Crystal & Symmetry & System & experimental value & Functional & Calculated bandgap [eV] \\
\hline
cubic Ta2WIr & Fm-3m, #225 & - & - & AM05 & 0.00 \\
cubic RhCu & Pm-3m, #221 & - & - & PBEsol+DMFT & 0.00 \\
tetragonal AuCu4 & I4/mmm, #139 & - & - & LDA & 0.00 \\
MnP-type WP & - & uniaxially strained by +2% along [100], zero transverse strain & unstrained WP (B31, Pnma): band gap = 0 eV (a metal, no gap) & PBEsol & 0.00 \\
ZrAgAl2 & P4/mmm & on the lattice of ZrCuAl2 & - & LDA & 0.00 \\
Mg2Zn3O5 & I4/mmm & - & Zn0.6Mg0.4O (alloy, wurtzite, P63mc): optical gap = 4.35 eV (film, 298 K, approximate, excitonic absorption edge, barrier layers, optical transmittance) & TASK & 3.26 \\
rhombohedral perovskite KNbO3 & - & +1% (11-20) biaxial strain & - & GW (G₀W₀@HSE06) & 4.21 \\
rhombohedral ordered Hg0.4Zn0.6S0.6Te0.4 & R3m, #160 & in the unit cell of Cd2Zn3S3Te2 & - & HSE06 & 0.00 \\
monoclinic KNa2SbSeS3 & Cm, #8 & - & - & GW (G₀W₀@r2SCAN) & 3.82 \\
TaNbPd2 & P4/mmm & - & - & HSE06 & 0.00 \\
SnSc2Se4 & R-3m & - & - & evGW@r2SCAN & 1.89 \\
tetragonal Cd2ZnSeTe2 & I-4m2, #119 & +2.4% shear, axes [001] and [100] & - & HSE06 & 1.45 \\